First-principles data

With r²SCAN, we obtain for ScAg3 (Pmmn) a density of states at the Fermi energy of 0.45 per eV per atom.